* H abstraction step Ir(N,N′-dimethylacetamidinate)(CO)2* → Ir(CH3NC(CH3)NCH2)(CO)2* + H* on iridium(111) at a CO precoverage of 5.6 nm⁻², 1.61 nm² cell, Me-amd: N,N'-dimethylacetamidinate: RPBE//rev-vdW-DF2 (remark: the reactant is unbound in this method, so this means little) activation barrier relative to the adsorbed reactant 1.33 eV
* reaction Me-amd* → CH3NC(CH3)NCH2* + H* on Ru(10-15) precovered with 23.6 B per nm², 1.35 nm² cell, Me-amd: N,N'-dimethylacetamidinate: rev-vdW-DF2 (remark: this method missed its lab check on clean surfaces' barriers; the surface itself rearranges; the layer rearranges into a higher form than its reference, and a lower one may exist; the barrier may be far too high, as the path may not begin at the reactant's lowest pose; the search may have missed a lower arrangement of the layer; the barrier may be too low, as DFT didn't follow the whole path) activation barrier relative to the adsorbed reactant 1.28 eV
* the reaction Rh(CH2CHCHCH2)(Cp)* → Rh(Cp)* + CH2CHCHCH2* on Rh(211) precovered with 11.2 H per nm², 1.78 nm² cell: RPBE//rev-vdW-DF2 activation barrier relative to the adsorbed reactant 0.10 eV, apparent activation barrier, referenced to the gas-phase reactant 0.06 eV
* reaction MoO2(acac)2* → MoO(acac)2* + O* on Mo(110) precovered with 9.1 O per nm², 1.75 nm² cell, acac: acetylacetonate: r²SCAN+rVV10//rev-vdW-DF2 (remark: the same calculation in rev-vdW-DF2 missed its lab check on clean surfaces' barriers; the saddle is mainly another motion than the bond's breaking) activation barrier relative to the adsorbed reactant 0.46 eV, apparent activation barrier, referenced to the gas-phase reactant -5.27 eV
* the reaction RuCl2(CO)3* → RuCl(CO)3* + Cl* on Al-terminated RuAl(100) precovered with 14.9 Al per nm², 1.07 nm² cell: RPBE//rev-vdW-DF2 (remark: it may split as it lands; the layer is metastable; a lower path, on which other bonds change too, may exist) activation barrier relative to the adsorbed reactant 0.64 eV